DFT results

HSE06 hybrid DFT run on Pb6Se5S (P-62m) finished: computed electronic band gap = 0.21 eV
HSE06 hybrid DFT run on Pb2Y2ZnW2O12 (R-3, rhombohedral), +1% equibiaxial strain in (0001), other strain components zero finished: computed electronic band gap = 3.80 eV
mTASK run on Cu2ZnSiS3Te (Cc, monoclinic) finished: computed electronic band gap = 1.34 eV
r2SCAN0 run on Cd3STe2 (Imm2, orthorhombic) finished: computed electronic band gap = 2.38 eV
MGGAC run on brownmillerite-type dicalcium aluminate, at a pressure of 2 GPa finished: computed electronic band gap = 4.68 eV
r2SCAN meta-GGA run on TaVSi6C8 (Pm, monoclinic), -1.5% [100] uniaxial strain finished: computed electronic band gap = 0.00 eV
DFT (PBEsol) run on NaLaHf2O6 (R3) finished: computed electronic band gap = 4.16 eV
r2SCAN meta-GGA run on Y3Sc3B2N8 (R3m) finished: computed electronic band gap = 0.34 eV
rev-vdW-DF2 run on CF5NS2 (P-1, triclinic), +2% equibiaxial strain in (100), other strain components zero finished: computed electronic band gap = 2.72 eV
ωB97X run on MgHg3Se4 (magnesium mercury selenide) (Pc, monoclinic) finished: computed electronic band gap = 4.62 eV
PBEsol+DMFT run on Ni2Te (nickel telluride) (Cmcm, orthorhombic) finished: computed electronic band gap = 0.00 eV
DD-RSH-CAM run on scheelite strontium tungstate finished: computed electronic band gap = 7.78 eV